At the PBE+D3(BJ) level, Bi3SbTe6 (space group Cm) shows an enthalpy of formation of -0.2 eV atom⁻¹.
According to PBE+D3(BJ), rhombohedral BiSb₃Se₂Te₄ (space group R3m) has an enthalpy of formation of -0.2 eV atom⁻¹.
At the DFT (PBEsol) level, monoclinic cadmium hafnate (space group C2/m) shows an enthalpy of formation of -2.5 eV atom⁻¹.
According to PBE+D2, a sheet of SbVC2 (space group R3m) (1 layer) (remark: doubtful: it includes the strain energy of another functional's geometry) has an enthalpy of formation of 0.8 eV atom⁻¹.
Measurements on Rb2TeCl6 (Fm-3m) find a formation enthalpy of -1237 kJ/mol (single crystal, 298 K). At the DFT-LDA level, vacancy-ordered double perovskite rubidium hexachlorotellurate(IV) (space group Fm-3m) (remark: doubtful: it includes the strain energy of another functional's geometry) shows an enthalpy of formation of -1.6 eV atom⁻¹.
According to r2SCAN+D3(BJ), trigonal As₂C₂Te (space group P-3m1) has an enthalpy of formation of 0.8 eV atom⁻¹.
According to r2SCAN meta-GGA, monoclinic LiS₃SbSr (space group P2₁/c) (remark: doubtful: it includes the strain energy of another functional's geometry) has an enthalpy of formation of -1.4 eV atom⁻¹.
At the PET-OMat-S (machine-learned potential) level, monoclinic AlGaN₄ScY (space group Pm) shows an enthalpy of formation of -1.2 eV atom⁻¹.
At the r2SCAN meta-GGA level, rhombohedral ordered Si₁.₅Ge₁.₅N₄ (space group R-3m) (remark: doubtful: it includes the strain energy of another functional's geometry) shows an enthalpy of formation of -0.5 eV atom⁻¹.
At the DFT (PBEsol) level, trigonal CoNiPd (space group P-3m1) shows an enthalpy of formation of 0.1 eV atom⁻¹.
At the WC level, orthorhombic AgCu₂Pt (space group Pmm2) (remark: doubtful: it includes the strain energy of another functional's geometry) shows an enthalpy of formation of 0.0 eV atom⁻¹.
Measurements on TiO2 (P42/mnm) find a formation enthalpy of -225.7 kcal/mol, or -3.262 eV/atom (rutile). At the RPBE level, rutile TiO2 (space group P42/mnm) (remark: doubtful: it includes the strain energy of another functional's geometry) shows an enthalpy of formation of -2.8 eV atom⁻¹.